DFT results

formula; system; theory; remark; H_rel (298 K, separated reactants as zero) [kJ mol⁻¹]
product complex for the gas-phase ligand-exchange reaction CoCl2 + Al(CH3)3 → Co(CH3)Cl + Al(CH3)2Cl; S = 3/2; ωB97M-V//ωB97X-D3(BJ); not checked against measurements; -148.4